amorphous SiO2 with 4.1 F per nm², surface Si atom (bonded to F and 2 O, and to C of the adsorbate; 1.5 Å below the adsorbate-free surface's top heavy atom) beside reacted AlMe3 (split into C2H6Al (on F and O) and CH3 (on Si)), coverage 0.69 per nm²
functional: r2SCAN+rVV10
remark: one small patch, and a learned potential made the glass; the surface is metastable, as it has a lower form; other products may be lower
bond length Si-F: 1.60 Å
shortest bond length Si-O: 1.63 Å
longest bond length Si-O: 1.65 Å
bond length Si-C (to the adsorbate): 1.82 Å

2×1-reconstructed Si(100) slab with both atoms of every dimer singly F-terminated, surface Si atom (bonded to F and 3 Si, and to N of the adsorbate; 1.2 Å below the adsorbate-free surface's top heavy atom) beside intact adsorbed pyridine, at a coverage of 0.85/nm²
functional: r2SCAN+rVV10
remark: at best metastable, as a reacted form is lower
bond length Si-F: 1.70 Å
shortest bond length Si-Si: 2.39 Å
longest bond length Si-Si: 2.53 Å
bond length Si-N (to the adsorbate): 1.93 Å